1. Al2AsSb (Pmn21), at 3 GPa: PET-OMAD-S (machine-learned potential) volume 24.6 Å³/atom
2. CsClI6 (R-3m): DFT-PBEsol formation energy -0.65 eV/atom
3. CaO, -1.6% isotropic strain within the (111) plane: DD-RSH-CAM calculated smallest direct gap 7.542 eV [observed: unstrained CaO (NaCl structure, Fm-3m): smallest direct gap 6.88 eV (2 K, at X)]
4. GaB3As3Sb (Cm, No. 8): DFT-r2SCAN lowest optical phonon at the zone centre (negative if imaginary) 35.22 cm⁻¹